{"formula": "InGaZnO4 with an amorphous structure", "case": "O atom (bonded to 1 In and 2 Ga; 3.85 Å from the defect) at interstitial H (charge +1; as a hydroxyl; nearest metals In at 2.5 Å, In at 2.7 Å, Ga at 2.7 Å, Ga at 2.9 Å and In at 3.1 Å)", "xc": "HSE06 on r2SCAN geometries", "remark": "such values missed their lab check; a learned potential made the glass", "quadrupole coupling C_Q of ¹⁷O [MHz]": 5.01}